Calculated properties

crystal, symmetry, system, theory, remark, result
gas-phase dissociation C5Me5H → C10H15 (SMILES [CH2]C1=C(C)C(C)C(C)=C1C) + H, -, parent molecule: pentamethylcyclopentadiene, B2GP-PLYP-D3(BJ)//ωB97X-D3(BJ), not checked against measurements, 0 K bond dissociation energy 3.61 eV
asymmetric 48.9° grain boundary (1 -4 0)/(-10 -2 7) (Σ51) in CsCl-type OsAl, -, -, LAK + Landauer transport, the same calculation in r2SCAN missed its lab check on pure metals' clean boundaries; a lower structure may exist, AR 1.89 fΩ m²; average probability that an electron coming from the (1 -4 0) grain is reflected 70.5 %; average probability that an electron coming from the (-10 -2 7) grain is reflected 72.0 %; conductance per area from the Landauer formula 0.3770 ×10¹⁵ S/m²
α-quartz SiO2(0001) with a surface concentration of geminal silanols of 9.7 × 10¹⁴ cm⁻², -, "ordered monolayer of the silanetriol C11H26O3Si (O-H* + R-Si(OH)3 → O-Si(OH)2R* + H2O, R = undecyl), 3.25 molecules per nm², 2 per cell", rev-vdW-DF2, the silanes aren't cross-linked; includes a rearrangement of the surface, no. of gauche bonds in tails 0 per cell; average number of molecule–surface bonds 1 per molecule; mean d(Si_mol–O_surf) 1.67 Å
(3 NH2 + 1 NH3) per 4 top Al atoms on AlN(0001), -, "tetrakis(dimethylamido)hafnium adsorbed, 1.00 nm² cell", r²SCAN+rVV10, not checked against measurements; the polar slab has an unscreened field, energy change on adsorption of the intact molecule (negative if bound) -0.78 eV
a-InGaZnO4, -, "Ga atom (bonded to 4 O; 3.91 Å from the defect) at interstitial H (charge +1; as a hydroxyl; nearest metals Zn at 2.2 Å, In at 2.6 Å, Ga at 2.7 Å, In at 2.8 Å and Ga at 2.9 Å)", LAK on r²SCAN geometries, such values missed their lab check; a learned potential made the glass, ⁷¹Ga quadrupolar coupling constant C_Q -8.5 MHz
"trimethyl(pyrrolidino)silane adsorbed on hydroxylated α-Al2O3(0001), with 15.3 bridging OH per nm²", -, "coverage 0.73 per nm², intact", r²SCAN+rVV10, not checked against measurements, E_ads (negative for stable adsorption) -0.89 eV
Si(100)-(2×1):H with one H on each dimer atom, -, "etch step H(g) → H (on the site's own Si), with the surface's Ge-Si parted (the first reaction of H• near the Si-Si dimer bond of (*Ge)(*Si)(*SiH)SiH; Ge in place of one of the site's Si neighbours), 1.18 nm² cell", r²SCAN+rVV10, -, bond length of the newly formed Si–H bond in the product state 1.50 Å
the gas-phase dissociation SeMe(SiH3) → Se(SiH3) + CH3, -, -, ωB97M-V//ωB97X-D3(BJ), not checked against measurements, 0 K bond dissociation energy 2.61 eV
Rh2BaGe2, No. 139, r2SCAN structure, DFT-HSE06, -, mean Fermi velocity v_F 7.49 ×10⁵ m/s
gas-phase reaction Ni(tmeda)Cl2 → Ni(CH3N(CH2)CH2CH2N(CH3)CH3)Cl + HCl, -, tmeda: tetramethylethylenediamine, optB88-vdW//PBE0-D3(BJ), not checked against measurements; a ground state's spin is unsure, reaction enthalpy at 298 K 199.8 kJ mol⁻¹
2H-tungsten disulphide, -, N interstitial (N_i), r²SCAN+rVV10 with HSE06 band edges, a lower state may be missing, (−/0) thermodynamic transition level above the valence band edge 0.66 eV; (−/0) thermodynamic transition level below the conduction band edge 0.92 eV
ScF3(100) at its fivefold site, -, "reaction Sc* + 3 F* + 2 Hacac(g) → Sc vacancy + ScF(acac)2(g) + 2 HF(g) at a top Sc atom (originally bonded to 5 F), 1.62 nm² cell", HSE06-D3(BJ)//r²SCAN+rVV10, r2SCAN+rVV10 missed its lab check on which materials etch; the vacancy's form may be peculiar to r2SCAN+rVV10, overall reaction energy per atom removed 4.60 eV
"ZrO2:Yb (Pca2₁, 6.25% cation-site substitution, 1.56% of O sites vacant for charge balance)", -, "stress-free, one quasi-random Zr30Yb2O63 cell, single domain, axis 1 the long one and 3 along the polarization as counted from fluorite", DFT-r2SCAN, not checked against measurements, elastic constant C11 341 GPa; elastic constant C22 376 GPa; elastic constant C33 376 GPa; elastic constant C23 126 GPa; elastic constant C13 105 GPa; elastic constant C12 136 GPa
polar o-phase (Pca21) ZrO2 (111) film with 5 layers of metal ions and vacuum on both sides, -, "polar axis c, with 1 H2O taken up on each face and 1 × (H⁺ taken off on the positive face and H⁺ added on the negative face) per 46 Å² cell", r²SCAN+rVV10, not checked against measurements, average bond length of 2-fold coordinated O at the positive polar surface 2.03 Å; average Bader charge of 2-fold coordinated O on the positive polar surface -1.28 e; average bond length of 3-fold coordinated O at the positive polar surface 2.18 Å; average Bader charge of 3-fold coordinated O on the positive polar surface -1.33 e; average bond length of 4-fold coordinated O at the positive polar surface 2.20 Å; average Bader charge of 4-fold coordinated O on the positive polar surface -1.35 e
the reaction SiBrI3* → SiI3* + Br* on Si-terminated TaSi2(10-12), -, -, rev-vdW-DF2, this method missed its lab check; further bonds break past the saddle, activation energy from the adsorbed reactant 0.10 eV; transition-state energy relative to the gas-phase reactant -0.67 eV
β-trisilicon tetranitride, -, "Mn atom occupying a Si lattice site (MnSi), net spin 4 μB at charge -1 and 5 μB at charge -2", DFT-r2SCAN, such energies were too low in their lab check, "E_em^vert (e⁻ capture, initial q = -1) 1.65 eV; vertical photoionisation energy for electron release from charge state -2 3.12 eV; vertical luminescence energy for valence-band hole capture, initial defect charge -2 1.87 eV; vertical hole photoionization energy of the defect in charge state -1 3.34 eV"